DFT results

We ran DFT (r2SCAN) on Fe3PtN [#221] and found that its enthalpy of formation is -0.22 eV/atom.

When Ni2ScSbO6 [R3] is calculated with DFT (r2SCAN), the shear elastic modulus is 90 GPa and the E is 234 GPa.